Calculated properties

According to r²SCAN+rVV10, a surface Zn atom (bonded to 3 O, and to N of the adsorbate; 1.0 Å below the adsorbate-free surface's top heavy atom) beside intact adsorbed SiMe2(NMe2)2 on amorphous InGaZnO4 with 6.9 OH per nm² (coverage 0.86 per nm²) (remark: one small patch, and a learned potential made the glass; the surface is metastable, as it has a lower form; a bond of the surface opens) has a shortest bond length Zn-O of 1.91 Å, a longest bond length Zn-O of 1.98 Å and a bond length Zn-N (to the adsorbate) of 2.13 Å.